{"formula": "AuAl", "sg": "#62", "case": "(010)-oriented surface, thickness t = 8.8 Å", "xc": "r2SCAN+SOC", "calculated band gap [eV]": 0.00, "measured": "bulk AuAl (phase not stated): band gap = 0 eV (metallic, no gap)"}
{"formula": "ScV2", "sg": "#139", "case": "(110)-oriented surface, thickness t = 6.7 Å", "xc": "r2SCAN", "work function [eV]": 4.03}
{"formula": "CsVCl6", "sg": "#12", "case": "(010)-oriented surface, thickness t = 17.2 Å", "xc": "WC", "calculated band gap [eV]": 0.80}
{"formula": "Mn3FeCo4", "sg": "P4/mmm", "xc": "r2SCAN+rVV10", "density of states within about 0.4 eV of the Fermi level [states/eV per atom]": 0.644, "spin polarisation near the Fermi level [%]": 55.46, "largest spin moment on one atom [μB]": 3.182}